First-principles data

[DFT (r2SCAN)] InTiSbO6 [P-31c]: effective hole mass parallel to the ab plane = 8.5 m_e, hole effective mass along c = 2.8 m_e
[DFT (r2SCAN)] Ca2AuGe [P21/m]: density of states at the Fermi energy = 0.46 per eV per atom
[r2SCAN+rVV10] Cs2NaTlBr6 [Fm-3m]: volume = 35 Å³/atom
[DFT (r2SCAN)] Ca3Pd4P4 [Pmmm]: average Bader charge of Ca = 1.45 e, average Bader charge of Pd = -0.41 e, average Bader charge of P = -0.67 e